Compound  Symmetry  Method  Density of states within about 0.2 eV of the Fermi level [states/eV per atom]  Mean Fermi velocity [10⁵ m/s]
VRh2Ga  P4/mmm  optB88-vdW  0.646  4.589